Crystal & Symmetry & Case & Method & Atomic volume [Å^3/atom] \\
\hline
ZnSiN$_{2}$ & P3m1, No. 156 & +1% uniaxial strain parallel to [0001] & PET-OMAD-S (machine-learned potential) & 10.5 \\